Computed values

With r2SCAN meta-GGA, we obtain for BaMgHg₂Al₂ (P3̄m1, trigonal) (using the BaMgAu₂Al₂ cell parameters) (remark: without LO-TO splitting) an ω_max(Γ) of 292 cm⁻¹.